Simulation summary

formula & symmetry & case & theory & remark & result \\
\hline
Ba5Mn5O13 & P4/m & - & r²SCAN+rVV10 & doubtful: it includes the strain energy of another functional's geometry & formation energy -2.63 eV per atom \\
monoclinic Sn$_{2}$Al$_{2}$O$_{7}$ & C2/c & at the lattice parameters of Al$_{2}$Ge$_{2}$O$_{7}$ & r²SCAN & - & m$_{h}$* (harmonic average over directions) 1.294 m_e \\
trigonal Ti$_{2}$WTa$_{3}$C$_{6}$ & P$\bar{3}$m1 & uniaxial ε_[11$\bar{2}$0] = +1%, ε$_{⊥}$ = 0 & PBEsol & - & density of electronic states g(E) within roughly 0.4 eV on either side of the Fermi level 0.329 states/eV per atom; strain energy 1.972 meV atom⁻¹; stress along the uniaxial loading direction (positive for tension) 5.791 GPa \\
hexagonal Al$_{2}$PtIrMg$_{4}$ & P$\bar{6}$m2 & +2% (0001) biaxial strain & WC+SOC & - & density of electronic states g(E) within roughly 0.2 eV on either side of the Fermi level 0.489 states/eV per atom \\
orthorhombic Al$_{8}$N$_{2}$P$_{4}$SbAs & Fmm2 & +3% [001] uniaxial strain & r²SCAN & - & strain energy 4.317 meV atom⁻¹; stress along the uniaxial loading direction (positive for tension) 2.573 GPa \\
orthorhombic VKHFBr$_{2}$ & Pmmm & at the lattice parameters of KVHFCl$_{2}$ & HSE06 & - & computed bandgap 0.00 eV \\
cubic Mg$_{2}$NF & Fd$\bar{3}$m & - & HSE06 & doubtful: it includes the strain energy of another functional's geometry & formation energy -1.80 eV per atom \\
Y2CoPt & P4/mmm & on the lattice of Y2CoNi & r²SCAN+SOC & - & net magnetic moment μ 0.18 μB/atom \\